Simulation summary

When a (112̄0)-oriented trigonal Al₃Pt₂ surface (P3̄m1, #164) (6.3 Å thick) is calculated with DFT-PBEsol (remark: doubtful), the mean density of states in a window of roughly ±0.2 eV centred on EF is 0.331 states/eV per atom.
When the (110) surface of VAgAl2 (P4/mmm) (3.9 Å film) is calculated with DFT-r2SCAN, the mean density of states in a window of roughly ±0.2 eV centred on EF is 0.308 states/eV per atom.
When a (100)-oriented tetragonal Ag₈Sb surface (I4/mmm, #139) (8.7 Å thick) is calculated with DFT-HSE06, the mean density of states in a window of roughly ±0.2 eV centred on EF is 0.237 states/eV per atom.
When a (100)-oriented monoclinic Ag₂Ga₂Zn₃ surface (C2/m, #12) (17.3 Å thick) is calculated with DFT-PBEsol, the mean density of states in a window of roughly ±0.2 eV centred on EF is 0.330 states/eV per atom.